Calculated properties

- CsAg2PS4 (I222): r²SCAN r2SCAN gap without the coupling 1.77 eV
- rhombohedral BaCo<sub>12</sub>B<sub>6</sub> (R-3m, #166): r²SCAN states at the Fermi level 0.45 per eV per atom